Calculated properties

Within ωB97M-V with measured sublimation enthalpies, the reaction RuF5(g) + 5/2 H2(g) → Ru(s) + 5 HF(g) (remark: this method missed its lab check) is found to have a ΔH_rxn(298 K) of -5.84 eV.
Within ωB97M(2) with measured sublimation enthalpies, the reaction IrCp(CO)2(g) + 5/2 N2H4(g) → Ir(s) + 5 HCN(g) + 2 CO(g) + 5 H2(g) (remark: the same calculation in ωB97M-V missed its lab check) is found to have a ΔH_rxn(298 K) of 4.70 eV.
Within CCSD(T) with measured sublimation enthalpies, the reaction MoH2Cp2(g) → Mo(s) + 5 C2H2(g) + H2(g) is found to have a ΔH_rxn(298 K) of 9.06 eV.